Calculated properties

| Compound | Space group | Functional | Result |
|---|---|---|---|
| CuLi₂O₄Sc | I4̄m2 | r2SCAN meta-GGA | E_f -2.22 eV atom⁻¹ |
| BeLiSb | P6₃mc | an optimally tuned hybrid (PBE-based) | tuned amount of Fock exchange in the short range 24.6 %; WF spread Ω for the orbital used to tune the hybrid 4.03 Å² |
| BaF₃Rb | R3c | HSE06 hybrid DFT | computed E_gap 7.57 eV |
| O₆RaSrTi₂ | Cmc2₁ | r2SCAN meta-GGA | E_f -3.31 eV atom⁻¹ |
| Ag₂CsSb | I4₁/amd | r2SCAN meta-GGA | cell volume per atom 39.1 Å³ per atom |
| Ca₂H₇Y | Immm | DFT (PBE) | mass per unit volume 2.59 g cm⁻³; formation energy with respect to competing phases 36 meV atom⁻¹; atomization energy per atom 2.94 eV atom⁻¹; density of states at the Fermi level 0.01 per eV per atom |
| In₃Zr | I4/mmm | r2SCAN meta-GGA | mass per unit volume 8.08 g cm⁻³; formation energy with respect to competing phases -15 meV atom⁻¹; atomization energy per atom 3.56 eV atom⁻¹; density of states at the Fermi level 0.32 per eV per atom |
| NiO₆Rb₃ | C2/c | r2SCAN+U | cell volume per atom 20.4 Å³ per atom |